MgHg3Zn2Te6 in P3m1, no. 156, Al_Hg (site 1 of 3), 1-in-9 replacement by r2SCAN+D3(BJ) => computed largest gap near EF 0.452 eV, computed gap between the highest occupied and lowest unoccupied levels 0.000 eV
CaPdAuAg in I-4m2, no. 119, Cd_Au, 1-in-8 replacement by HSE06 (remark: doubtful: it includes the strain energy of another functional's geometry) => substitutional energy 0.5 eV
CoBr2 in P-3m1, no. 164, 2D form, 2 layers thick by HSE06 => maximum spin magnetic moment on a single atom 2.651 μ_B
VRh3 in P63/mmc, (0001) surface, 10.7 Å film by OFR2 => DOS within ~0.2 eV of EF 1.119 states/eV per atom
CdGeP2 chalcopyrite by OFR2 => computed largest gap near EF 0.924 eV, computed gap between the highest occupied and lowest unoccupied levels 0.924 eV [lab value: band gap 1.8 eV (0 K)]
CaCdZn2 in P2_1/m, no. 11 by r2SCAN => volume per atom 21 Å^3/atom
MgSc5Se6 in C2/m, no. 12, (0 1 0) face, film 11.5 angstroms in thickness by r2SCAN => surface energy per unit area 0.9 J/m^2
Sr3IrC3P2N in Pm, no. 6 by r2SCAN+rVV10 => volume per atom 21 Å^3/atom